First-principles data

ordered PtSi₀.₂₅Ge₀.₇₅ (space group I4mm, #107) | PET-OMAD-S (machine-learned potential) | V/N 15.4 Å^3/atom
TaMoN₂ (space group P-6, #174), W substitutional on Mo (W_Mo) (site 2 of 3), substituted fraction x = 1/9 | DFT (LDA) | density of electronic states g(E) within roughly 0.4 eV on either side of the Fermi level 0.489 states/eV per atom
CsTiI₂Cl (space group P4/mmm, #123) | DFT-PBEsol | net spin moment 0.40 μB per atom
InGaN2 (space group R3m), (11-20) surface, 10.2 Å film | DFT (r2SCAN) | IP 5.48 eV
ordered PbZr₀.₅Ti₀.₅O₃ (space group Pm, #6), neutral interstitial H (Hᵢ), supercell of 30 atoms | r2SCANh (remark: doubtful) | calculated largest gap near E_F 2.727 eV | net spin magnetic moment per cell 0.999 Bohr magnetons | maximum site-projected spin moment 0.528 Bohr magnetons
Ni₂GaAs (space group Pmc2₁, #26) | MACE-MPA-0 (machine-learned potential) | Voigt–Reuss–Hill shear modulus 46.63 GPa | VRH Young's modulus 122.4 GPa
CdMnBr₂Cl₂, sheet | WC | E_vac − E_CBM 4.11 eV
CO2 (space group P3121), Ga substituting for C, 1 in 9 | PW91 (remark: doubtful: it includes the strain energy of another functional's geometry) | energy of substitution -1.12 eV
Fe3Ni2 (space group Fmmm), (010) surface, 7.5 Å film | DFT-PBEsol | specific surface energy 2.63 J/m2
ordered ScGa₀.₅Al₀.₅O₃ (space group R3, #146), Zn substitutional on Ga (Zn_Ga), substituted fraction x = 1/4 | r2SCAN+D3(BJ)-ATM (remark: doubtful: it includes the strain energy of another functional's geometry) | energy of substitution 3.21 eV
HfNbN₂ (space group P-3m1, #164), (11-20)-oriented surface, t_film = 6.0 Å | DFT (LDA) | specific surface energy 2.98 J/m2
rock-salt RbCl, (001)-oriented surface, t_film = 6.5 Å | r2SCAN+D3(BJ) | calculated direct gap E_g,dir 5.571 eV; vs experiment: bulk RbCl (rock salt, Fm-3m): band gap 8.5 eV (mostly low-temperature values)
Pd₅InAs (space group P4/mmm, #123), Ga substitutional on As (Ga_As), substituted fraction x = 1/4 | DFT-PBE | energy of substitution -0.06 eV
Si₂GeN₄ (space group P1, #1), neutral N vacancy (V_N) (site 8 of 16), supercell of 28 atoms | DFT (r2SCAN) | net spin magnetic moment per cell 1 Bohr magnetons | maximum site-projected spin moment 0.164 Bohr magnetons
YVAs4 (space group Pmn21), (100) surface, 3.5 Å film | DFT (LDA) | mean nearest-neighbour (NN) spacing 2.504 angstrom | slab thickness between the outermost nuclei 2.256 angstrom | shortest nearest-neighbor distance 2.413 angstrom
FePd₆Au (space group P4/mmm, #123), Pt substitutional on Au (Pt_Au), substituted fraction x = 1/4 | DFT-PBE | cell parameter a 3.940 angstrom | c lattice constant 7.847 angstrom | average distance from the dopant site to its 12 nearest neighbors 2.805 angstrom | atomic volume change ΔΩ/Ω_0 -0.451 %
ordered Hf₀.₂₅Ti₀.₇₅ (space group Imm2, #44) | DFT-PBE | mean bond length at the Ti site for 12-fold coordination 2.977 angstrom
ordered Ta₀.₅Nb₀.₅P (space group Pmm2, #25), (110)-oriented surface, t_film = 5.9 Å | PET-OMAD-S (machine-learned potential) | specific surface energy 2.50 J/m2
Co₂ZrSi₂ (space group I4/mmm, #139), (100)-oriented surface, t_film = 5.6 Å | MACE-MPA-0 (machine-learned potential) | specific surface energy 2.37 J/m2
ordered Cd₀.₈Hg₀.₂S (space group R3m, #160) | DFT-PBE | E_form -0.53 eV per atom
HfNbS4 (space group P2/m), sheet, 2 layers | PBE+D3(BJ) | cleavage energy E_cl 0.53 J/m2
Cd₃Se₂Te (space group Cmc2₁, #36), (110)-oriented surface, t_film = 4.3 Å | HSE06@PBE | IP 6.32 eV
ordered Ge₀.₂₅Si₀.₇₅C (space group P3m1, #156), In substitutional on Si (In_Si) (site 2 of 3), 16.7% In-doped | PBE0 (remark: doubtful) | net spin magnetic moment per cell 0.121 Bohr magnetons | maximum site-projected spin moment 0.068 Bohr magnetons
AlBN₂ (space group Cm, #8), (010)-oriented surface, t_film = 4.1 Å | DFT-PBE | calculated energy gap 1.27 eV
hcp Ag (space group P63/mmc), (0001) surface, 9.6 Å film | DFT-PBE | vacuum work function 4.45 eV; vs experiment: Ag (Fm-3m): work function 4.7 eV (photoelectric)
SnGe3C4, sheet | PBE+D3(BJ) | in-plane ⟨Y_2D⟩ 127.7 N/m
ordered In₀.₅Ga₀.₅Se, sheet | DFT-PBEsol | in-plane ⟨Y_2D⟩ 58.70 N/m | enthalpy of mixing from the two-dimensional end members InSe and GaSe of the same structure type 11.75 meV atom⁻¹
BaTiO3 (space group Amm2), neutral Ti vacancy, 30-atom cell, from the pure elements | MACE-MPA-0 (machine-learned potential) | defect formation energy 13.47 eV
cubic perovskite SrTiO₃ | hybrid DFT (HSE06) | calculated largest gap near E_F 3.295 eV | calculated HOMO-LUMO energy gap ΔE_HL 3.295 eV; vs experiment: band gap 3.2 eV (cubic perovskite)
LiAuCuIn (space group F-43m) | PBE+D4 | density of electronic states g(E) within roughly 0.4 eV on either side of the Fermi level 0.272 states/eV per atom
ordered ZrSnS₃.₅Se₀.₅ (space group P3m1, #156), Sb substitutional on Sn (Sb_Sn) (site 1 of 2), 16.7% Sb-doped | PBE+D3(BJ) (remark: doubtful) | net spin magnetic moment per cell 0.004 Bohr magnetons | maximum site-projected spin moment 0.001 Bohr magnetons
MgSn₃O₄ (space group Pmm2, #25) | PBE+D2 (remark: doubtful: it includes the strain energy of another functional's geometry) | E_form -1.58 eV per atom